DFT results

r²SCAN run on Ho3Ce5N8 (space group R-3m, no. 166) finished: volume = 15.6 Å³/atom
r²SCAN run on LaRuSn (space group Pnma) finished: absorption of a small sphere in water (400 to 700 nm) = 14 μm²/μm³, absorption of a small sphere in water (700 to 1350 nm) = 5.9 μm²/μm³